the elementary step CHCO* + * → CHC* + O* on W(110) was studied in RPBE//rev-vdW-DF2 (remark: not checked against measurements), where its reaction energy at infinite separation of the adsorbed species equals -1.90 eV.
Within r2SCAN+rVV10//rev-vdW-DF2, the dissociation step O$_{2}$(a) → 2 O(a) on Ru(0001) bearing an adlayer of 1.9 EtCp per square nanometre (periodic surface cell of 1.59 square nanometres) (remark: not checked against measurements; an adsorbed state may be short-lived) is found to have a reaction energy at infinite separation of the adsorbed species of -3.63 eV.
Within HSE06-D3(BJ)//r2SCAN+rVV10, the reaction [C2H3O2]* + MoO2Cl2 → Cl* + [C2H3O2]MoO2Cl at a full inhibitor layer of acetic acid (bound by AcOH + OH* → C2H3O2* + H2O; 3.4 per nm²) on amorphous SiO$_{2}$ film surface with an areal OH density of 4.1/nm² (1.45 nm² periodic slab model) (remark: not checked against measurements; one patch of a glass that a learned potential made; the slab has a lower form) is found to have a ΔE, separated reactants → separated products of 0.29 eV.
Within r2SCAN+rVV10//rev-vdW-DF2, dissociation of adsorbed cyclo[CH(O)CH$_{2}$CHCHCHCH] into cyclo[CCH$_{2}$CH(O)CHCHCH]* and H* on Mo(110) (remark: not checked against measurements) is found to have a reaction energy at infinite separation of the adsorbed species of -0.43 eV.